- half-Heusler MgPdSb: PBEsol + Boltzmann transport (remark: the same calculation in r2SCAN missed its lab check) electron-phonon resistivity ρ<sub>e</sub>-ph at T = 295 K 9.83 μΩ-cm, electron-phonon resistivity ρ<sub>e</sub>-ph at T = 373 K 12.6 μΩ-cm, electron-phonon resistivity ρ<sub>e</sub>-ph at T = 673 K 23.0 μΩ-cm
- HfO<sub>2</sub> [Pca2<sub>1</sub>, No. 29], complex formed by a N-for-O substitution and a F-for-O substitution, charge +2, at a 3-fold site of O, C1 symmetry: r2SCAN meta-GGA bond length r(N–O) in the defect centre 1.563 Å, ⟨d(F–Hf)⟩ over 2 Hf neighbors of the defect F 2.193 Å, net μ<sub>spin</sub> 0 Bohr magnetons
- Σ55 (756)[11-2] symmetric tilt grain boundary in fcc Ir: LAK + Landauer transport (remark: the same calculation in r2SCAN missed its lab check) areal resistance 0.486 fΩ m², mean electron reflectivity 47.8 %, area-normalised Landauer conductance, G/A 0.9827 ×10¹⁵ S/m²
- β-Ga<sub>2</sub>O<sub>3</sub> [C2/m, No. 12], La-for-Ga substitution, octahedral Ga site, neutral: r2SCAN meta-GGA La off-site displacement Δr 0.30 Å
- gas-phase dissociative electron attachment e⁻ + Nb(NtBu)F → Nb(NtBu) + F⁻: ωB97M-V//ωB97X-D3(BJ) (remark: not checked against measurements) thermodynamic threshold energy at 0 K 2.72 eV
- the aqueous oxidation of the Si-H bond of SiH2F-H by peracetic acid, 3 further explicit waters, etchant at 1 mol/L, multistep oxidation: ωB97M-V/SMD//B3LYP-D4 (remark: this method missed its lab check) G(reactant complex) − G(separated reactants) at 25 °C 20.5 kJ mol⁻¹, Gibbs free energy difference ΔG at 25 °C of transition state 1 (Si-O formation accompanied by H transfer) with respect to the sum of the isolated reactants 38.2 kJ mol⁻¹, G(adduct intermediate) − G(separated reactants) at 25 °C 37.5 kJ mol⁻¹, relative Gibbs energy of TS2 at 25 °C (forming H-O, breaking Si-H and O-O, transferring H, separated reactants = 0) 88.8 kJ mol⁻¹, Gibbs energy ΔG of the post-reactive complex relative to the reactants at infinite separation (25 °C) -427.3 kJ mol⁻¹
- gas-phase ion-pair formation e⁻ + Ru(C2Me2)(CO)4 → Ru(C2Me2)(CO)3⁻ + CO⁺ + e⁻, C2Me2: 2-butyne: B2GP-PLYP-D3(BJ)//ωB97X-D3(BJ) (remark: not checked against measurements) thermodynamic threshold energy at 0 K 13.60 eV
- zircon (ZrSiO<sub>4</sub>), N-for-O substitution, charge 0, spin 1/2, about Cs symmetry, nucleus: O with 1 Si at 1.62 Å and 2 Zr at 2.13 to 2.27 Å, 2.81 Å from the atom with the most spin, mean of 2 alike: PBEsol on HSE06 geometries ¹⁷O A<sub>iso</sub> -1.38 MHz, electron–nuclear dipolar coupling constant T for ¹⁷O (A∥ = A<sub>iso</sub> + 2T) -3.65 MHz, spin density integrated over the atom's Voronoi cell 0.021 electrons